Calculated properties

With PBEsol, we obtain for C₃TiV₅ [R3] a cell volume per atom of 10.9 A^3/atom.
Calculations on O₂Ti₃VZr₂ [Imm2] with HSE06 yield a cell volume per atom of 14.2 A^3/atom.